First-principles data

When Si on Hf's site next to Ta on Hf's site in monoclinic HfO2 (P21/c) (in its lowest form at each charge) is calculated with r²SCAN (remark: the supercell may bias an open shell's anisotropy; not checked against measurements), the lowest principal value of the elastic dipole (positive if it expands the crystal) (charge 0) is -8.3 eV, the middle principal value of the elastic dipole (positive if it expands the crystal) (charge 0) is -0.3 eV and the highest principal value of the elastic dipole (positive if it expands the crystal) (charge 0) is 1.6 eV. When an In atom (neighbours O at 2.07, 2.15, 2.17 and 2.28 Å; H at 1.80 Å; nearest metal Ga at 2.95 Å; 1.8 Å from the defect) at an O vacancy holding one H (charge 0; as H on metal; the missing O was bonded to 1 In and 2 Ga; nearest metals Ga at 1.7 Å, In at 1.9 Å, Ga at 2.3 Å, Ga at 3.3 Å and In at 3.4 Å) in In-Ga-O in the amorphous phase (In:Ga at. ratio 1:5) is calculated with LAK on r²SCAN geometries (remark: not checked against measurements; a learned potential made the glass; the isotropic part lacks core polarization; this form is never the stable one in HSE06), the isotropic ¹¹⁵In hyperfine coupling is -384 MHz, the principal ¹¹⁵In hyperfine value (smallest in size) is -310 MHz, the principal ¹¹⁵In hyperfine value (middle in size) is -418 MHz and the principal ¹¹⁵In hyperfine value (largest in size) is -423 MHz.